Simulation summary

According to GGA-PBEsol, Ge (P43212, no. 96) (under uniaxial strain of +2.4% in the [110] direction) has an E_strained − E_unstrained of 3.735 meV atom⁻¹ and a longitudinal stress in uniaxial tension (+) or compression (−) of 2.437 GPa.

According to PBE0@PBE, As2 Ga3 P1 (Cc, no. 9) (under biaxial strain of +0.75% in the (010) plane) has a calculated E_g (direct) of 2.214 eV.

According to GGA-PBEsol, Co3 Ge4 Ni1 (R3, no. 146) has a D(E) averaged from about 0.2 eV below to about 0.2 eV above E_F of 0.469 states/eV per atom.

According to PBE+D3(BJ), Hf1 Te2 (P-3m1, no. 164) (remark: without LO-TO splitting) has a highest phonon wavenumber at q = 0 (without LO–TO splitting) of 185 cm^-1.

According to GGA-PBEsol, Ru3PtRh2 (P3m1) (-3% biaxial strain in the (0001) plane, other dimensions held) (remark: doubtful: it includes the strain energy of another functional's geometry) has an E_strained − E_unstrained of 92.31 meV atom⁻¹.

Experiment gives unstrained CsAu (CsCl type, Pm-3m) a density of 7.065 g/cm³. At the GGA-PBE level, CsCl-type CsAu (Pm-3m) (-2.4% uniaxial strain along [001]) shows a ρ_calc of 6.640 g/cm3, an avg. NN distance r_NN of 3.771 Å, a distance from gold to the closest atom in its first coordination shell of 3.771 Å, a longest center-to-vertex distance in the Au coordination polyhedron of 3.771 Å and a mean ε_trans of 0.583 %.

At the PET-OMat-S (machine-learned potential) level, Ag1 Al4 Co1 Ni2 (P4/mmm, no. 123) (remark: without LO-TO splitting) shows a highest phonon wavenumber at q = 0 (without LO–TO splitting) of 336 cm^-1.

At the rigid-ion Morse (force field) level, ordered Mg0.25Zn0.75O (P3m1, no. 156) (under biaxial strain of +2% in the (0001) plane) shows a mean atomic volume of 11.8 Å³ per atom.

At the rev-vdW-DF2 level, CdI2-type SnSe2 shows an incompressibility of 32 GPa.

According to DFT-LDA, Fe3Ni3O8 (Imm2) (remark: doubtful) has a net magnetic moment μ of 0.43 Bohr magnetons per atom.

According to PW91, As1 Co3 Mn3 P2 (P-62m, no. 189) (strained +4.5% in shear between [1-100] and [11-20]) has a net magnetic moment μ of 1.00 Bohr magnetons per atom.

At the r2SCAN meta-GGA level, ZrTa3Si4 (Pmm2) (at 6 GPa) shows a D(E) averaged from about 0.2 eV below to about 0.2 eV above E_F of 0.379 states/eV per atom.

According to DFT-LDA, B1 AgF has an average v_F of 2.224 10⁵ m/s.

At the PBE+D3(BJ) level, Mo1 S3 Te1 Ti1 (P3m1, no. 156) shows a D(E) averaged from about 0.2 eV below to about 0.2 eV above E_F of 0.626 states/eV per atom and a maximum local spin moment of 0.154 Bohr magnetons.

At the GGA-PBEsol level, Al1 O7 V1 Y2 (Cm, no. 8) shows a ΔE_f of -3.17 eV per atom.

At the SevenNet-l3i5 (machine-learned potential) level, Cd2 F6 Hg1 (Immm, no. 71) shows a ΔE_f of -1.98 eV per atom.